Calculated properties

HSE12s gives tetragonal HfPtNi2 in #123 a theoretical Eg of 0.00 eV. WC gives Sr2HfO4 in Pbam (+1.5% biaxial strain in the (001) plane) a theoretical Eg of 3.41 eV.